La2PdZn (space group P21/m), neutral La vacancy (next to 3 Pd and 4 Zn), 32-atom cell, from the pure elements by PBEsol → defect formation energy 2.24 eV
PbTe₂ (lead telluride) (space group Pa-3), neutral Pb-on-Te antisite defect, 24-atom supercell, Pb-rich conditions by PBEsol → defect formation energy 0.50 eV
Ca-Zn-Sn compound CaZn₂Sn₂ (space group P4/nmm), neutral Sn-on-Ca antisite defect, 30-site supercell, all Δμ = 0 relative to the elemental phases by PET-OMAD-S (machine-learned potential) → defect formation energy 2.44 eV
Sr-Ca-Ag compound Sr₂CaAg₂ (space group P4/mbm), neutral Ag self-interstitial, 30-site supercell, all Δμ = 0 relative to the elemental phases by r2SCAN → defect formation energy 0.49 eV
HfSbTe(100) (space group Immm), 9.6 Å thin film by HSE06 → calculated band-gap energy 0.00 eV
Sr-Mg compound SrMg₅ (space group P6/mmm), Ba substituting for Sr, 1 out of 12 by r2SCAN+SOC (remark: doubtful: it includes the strain energy of another functional's geometry) → substitution energy -0.06 eV
Ba₂Cu₃BiO₆ (barium copper bismuth oxide) (space group P4/mmm), (101) face, 7.3 Å thin film by r2SCAN+rVV10 → surface energy 0.95 J m⁻²
Fe₂ScYCGe₂ (space group Cm) by MACE-MPA-0 (machine-learned potential) → Voigt–Reuss–Hill shear modulus 49.57 GPa, E_VRH 129.2 GPa, isotropic Poisson ratio (VRH) 0.303, isotropic aggregate VP 5.308 km s⁻¹, vt (polycrystal) 2.821 km s⁻¹, elastic-constant Debye temperature TD 377.7 K
Sb₂AsSe₂ (space group C2/m), Bi substituting for Sb (3-fold site), 1 out of 12 by r2SCAN+rVV10 → calculated HOMO-LUMO gap 0.102 eV
HgCu₂GeS₃Se (space group Cm), I substituting for Se, 1 out of 4 by PBEsol (remark: doubtful) → substitution energy 0.77 eV
ScInGa₂O₆ (scandium indium gallium oxide) (space group Cm), neutral missing O atom (next to 1 Ga), 30-site supercell, all Δμ = 0 relative to the elemental phases by PBEsol → defect formation energy 4.44 eV
Sr-In-Ga compound Sr₅InGa₅ (space group P-6m2), neutral Sr self-interstitial, 33-atom host supercell by r2SCAN → density of states within about 0.4 eV of the Fermi energy 0.446 states/eV per atom